When SrCo3O4 (I-42m) is calculated with r2SCAN meta-GGA, the strain at the best match to Ni(001) that keeps its symmetry is 7.4 %, the smallest cell that fits Ni(001) within 2% is 54 Å², the strain at the best simple match to Ni(001) that keeps its symmetry is 7.4 % and the strain at the best simple match to Ni(001) is 7.4 %.